Simulation summary

r2SCAN with spin-orbit coupling run on Cs2AgPdI5 (space group Pmm2, No. 25) finished: α_R (CBM, r2SCAN) = 0.25 eV Å, proportion of conduction band edge spin polarization along one axis, r2SCAN meta-GGA = 53 %, overall proportion of CBM spin polarization along one axis from r2SCAN = 53 %, valence-band-edge valley splitting calculated with r²SCAN = 0.000 meV
r2SCAN with spin-orbit coupling run on Li2HgI4 (space group Pm, No. 6) finished: α_R (CBM, r2SCAN) = 0.36 eV Å, proportion of conduction band edge spin polarization along one axis, r2SCAN meta-GGA = 76 %, overall proportion of CBM spin polarization along one axis from r2SCAN = 76 %, valence-band-edge valley splitting calculated with r²SCAN = 0.000 meV
r2SCAN with spin-orbit coupling run on BiSbTeS2 (space group R3m, No. 160) finished: α_R (CBM, r2SCAN) = 3.92 eV Å, proportion of conduction band edge spin polarization along one axis, r2SCAN meta-GGA = 50 %, overall proportion of CBM spin polarization along one axis from r2SCAN = 50 %, valence-band-edge valley splitting calculated with r²SCAN = 0.000 meV
r2SCAN with spin-orbit coupling run on CsGe2Br5 (space group Cm, No. 8) finished: α_R (CBM, r2SCAN) = 0.24 eV Å, proportion of conduction band edge spin polarization along one axis, r2SCAN meta-GGA = 96 %, overall proportion of CBM spin polarization along one axis from r2SCAN = 92 %, valence-band-edge valley splitting calculated with r²SCAN = 0.000 meV